YScCu2Ga2 (P-3m1, No. 164), (11-20) facet, 4.2 Å thin film by DFT (r2SCAN) -> DOS within ~0.2 eV of E_F 0.885 states/eV per atom
NiCu7 (P2/m), neutral Cu vacancy (site 3 of 5), 32-atom cell, Ni-rich by hybrid DFT (HSE06) (remark: doubtful: it includes the strain energy of another functional's geometry) -> ΔE_f 1.33 eV